{"compound": "orthorhombic Mo3O12Y2", "space_group": "Pbcn, no. 60", "method": "r²SCAN+U", "energy of a vacancy of O in a face [eV]": 4.06}